With r2SCAN+U, we obtain for Ca₂FeAlO₅ (Pmc2₁) a modulus of elasticity in shear of 82 GPa and a Young's modulus of 207 GPa. Measurements on Ca2FeAlO5 (Ima2) find a Young's modulus of 125 GPa. With r2SCAN meta-GGA, we obtain for Ga₆AlTcSi₈O₂₈ (P1) a modulus of elasticity in shear of 69 GPa and a Young's modulus of 175 GPa. With DFT (PBEsol), we obtain for Hf3GaB3Sb2 (P321) a modulus of elasticity in shear of 48 GPa and a Young's modulus of 124 GPa. With DFT-LDA, we obtain for L12 Pt₃Sn a modulus of elasticity in shear of 69 GPa and a Young's modulus of 190 GPa.